Calculated properties

When Ca on C's site in 4H-SiC [P63mc] (4H polytype, hexagonal (h) C site, charge +3, 1 unpaired electron, Ca relaxed off the site, no free-carrier scattering, 1e20 defects/cm³) is calculated with HSE06 (partly with r²SCAN force constants) + T-matrix and Boltzmann transport (remark: the same calculation in r2SCAN missed its lab check on dopants that give free carriers; the defect's scattering is probably a little low; leaves out scattering by the defect's spin or reorientation; rough, as its electronic state depends on the k-points), the mean defect scattering rate of 2 THz phonons is 5.3 ns⁻¹, the mean defect scattering rate of 3 THz phonons is 220 ns⁻¹, the mean defect scattering rate of 4 THz phonons is 60 ns⁻¹, the mean defect scattering rate of 6 THz phonons is 160 ns⁻¹, the mean defect scattering rate of 8 THz phonons is 200 ns⁻¹ and the mean defect scattering rate of 12 THz phonons is 190 ns⁻¹.

We ran r²SCAN + T-matrix and Boltzmann transport on Ce replacing Zn in wurtzite ZnO (charge state +2, free-carrier scattering neglected, defect concentration 1 × 10²⁰ cm⁻³) (remark: this method missed its lab check on dopants that give free carriers; the defect's scattering is probably a little low) and found that its mean defect scattering rate of 1.5 THz phonons is 150 ns⁻¹, its mean defect scattering rate of 2 THz phonons is 120 ns⁻¹, its mean defect scattering rate of 3 THz phonons is 77 ns⁻¹ and its mean defect scattering rate of 4 THz phonons is 61 ns⁻¹.

When Pb replacing Ga in beta-Ga2O3 (octahedral Ga site, +1 charge state, free-carrier scattering neglected, defect concentration 1×10²⁰ cm⁻³) is calculated with r²SCAN + T-matrix and Boltzmann transport (remark: this method missed its lab check on dopants that give free carriers; the defect's scattering is probably a little low; the longest shear waves are probably too slow), the mean defect scattering rate of 1 THz phonons is 0.66 ns⁻¹.